compound; symmetry; functional; remark; energy of mixing from TiNb4C4 and TiTa4C4 in the I4/m structure [meV/atom]
monoclinic TiTa₂Nb₂C₄; Cm; rev-vdW-DF2; doubtful: it includes the strain energy of another functional's geometry; -0.888